1T-HfS2 in P-3m1, nanosheet, 3 layers thick / PBE+D3(BJ) / electron affinity χ: 5.21 eV
Cu3Pt2NiIr3 in P31m / PET-OMat-S (machine-learned potential) / polycrystalline shear modulus in the Voigt-Reuss-Hill approximation: 93.10 GPa / Young's modulus (Voigt–Reuss–Hill average): 245.2 GPa / maximum zone-centre vibrational frequency of the computational cell: 233.8 cm⁻¹ / mixing enthalpy with respect to P3m1 IrNiCu and P3m1 IrPtCu: -12.31 meV atom⁻¹ / Poisson's ratio (Voigt–Reuss–Hill average): 0.317 / longitudinal sound speed in the polycrystalline material: 4.601 km/s
VTiSi4 in Amm2 / DFT (PBE) / electronic density of states near the Fermi level (within about 0.2 eV): 0.524 states/eV per atom
LiNbO3-type TaLiO3(11-20) surface, slab thickness = 10.3 Å / DFT (PBEsol) / valence band maximum below the vacuum level: 6.84 eV
RbSbF6 in R-3, (11-20) surface, 15.5 Å film / DFT-LDA (remark: doubtful: it includes the strain energy of another functional's geometry) / surface energy σ: 0.18 J/m^2
Al10WNb in P312, neutral Al-site vacancy (V_Al) (site 3 of 5), 36-atom supercell / DFT (PBE) (remark: doubtful) / electronic density of states near the Fermi level (within about 0.4 eV): 0.342 states/eV per atom
Tl3AsSe3 in R3m, neutral Se-on-As antisite (Se_As), 28-atom supercell / PBE0 (remark: doubtful) / theoretical widest DOS gap near the Fermi level E_F: 1.103 eV / net spin magnetisation per cell: 1 μ_B [lab value: undoped Tl3AsSe3 (R3m): band gap = 1.3 eV]
Li6Cl5Br in P2/m, neutral Li-site vacancy (V_Li) (site 4 of 4), 24-atom supercell, elemental reference states / PBE+D3(BJ) / ΔE_f: 4.79 eV
In4Se3S in P3m1, neutral Se-site vacancy (V_Se) (site 2 of 3), 32-atom supercell, elemental reference states / vdW-DF-cx (remark: doubtful: it includes the strain energy of another functional's geometry) / ΔE_f: 2.21 eV
InAl3La2 in Pmm2, Ge dopant on an Al site (Ge_Al) (next to 3 Al), site fraction 1/12 / PBE+D3(BJ) / electronic density of states near the Fermi level (within about 0.4 eV): 0.628 states/eV per atom
B4 ZnO, neutral interstitial O (O_i), 36-atom supercell / HSE06@PBE / theoretical widest DOS gap near the Fermi level E_F: 2.434 eV / theoretical energy separation between the highest filled and lowest empty states: 2.434 eV [lab value: undoped ZnO (P63mc): band gap = 3.44 eV]
BiNa, film, in (110) orientation,, film thickness ~12 Å, {100}-oriented with respect to the parent cubic axes / r2SCAN meta-GGA / workfunction: 3.55 eV